| crystal | symmetry | functional | result |
|---|---|---|---|
| VMo$_{5}$B$_{4}$ | P4/m | DFT (r2SCAN) | K$_{0}$ 311 GPa |
| Sn$_{3}$Bi$_{3}$Sb | P$\bar{1}$ | r2SCAN+rVV10 | DOS(E$_{F}$) (with SOC) 0.49 per eV per atom |
| BiRhTe | Pmn2$_{1}$ | DFT (r2SCAN) | DOS(E$_{F}$) (with SOC) 0.23 per eV per atom |
| Mg$_{2}$Pd$_{5}$ZnSi$_{2}$ | P4/mbm | DFT (r2SCAN) | plasma energy 4.32 eV; √⟨v_F²⟩ 5.24 ×10⁵ m/s; ρ$_{0λ}$ product 15.0 ×10⁻¹⁶ Ω m²; lowest free-carrier plasma energy 3.68 eV; Drude plasma energy (maximum over directions) 5.37 eV; ρ × λ (best axis) 10.9 ×10⁻¹⁶ Ω m² |
| NaV$_{6}$O$_{11}$ | Cmc2$_{1}$ | r2SCAN+U | saturation magnetization 0.56 T |
| Ba$_{2}$Rh$_{3}$AuSn$_{4}$ | P$\bar{4}$m2 | DFT (r2SCAN) | resistivity × MFP, worst axis 48.8 ×10⁻¹⁶ Ω m² |
| SrRh$_{2}$As$_{2}$ | P4/nmm | DFT (r2SCAN) | average volume per atom 18.8 Å^3/atom |
| Sc$_{2}$Rh$_{5}$Te | Pbam | DFT (r2SCAN) | reflectance at a wavelength of 450 nm 54 %; reflectance at a wavelength of 550 nm 59 %; reflectance at a wavelength of 633 nm 58 %; reflectance at a wavelength of 650 nm 58 % |
| SrRhCuIn | R3m | DFT (r2SCAN) | K$_{0}$ 59 GPa |
| Tl$_{3}$InAt$_{4}$ | I4/mmm | r2SCAN+rVV10 | effective mass of electrons in the (001) plane 0.25 m_e; m$_{e}$*[001] 0.26 m_e |
| NiRhSn2 | Pmc21 | DFT (r2SCAN) | imaginary part of the dielectric constant due to interband transitions at 3 eV 17; imaginary part of the dielectric constant due to interband transitions at 5 eV 10 |
| Fr$_{4}$NaBr$_{5}$ | I4 | r2SCAN+rVV10 | nearest-neighbour Na–Br distance 2.91 angstrom; nearest-neighbour Fr–Br distance 3.53 angstrom |